Simulation summary

ScGaN₂ in Pna2₁, start: r²SCAN by GW (G0W0 from r²SCAN) => calculated band gap 4.6 eV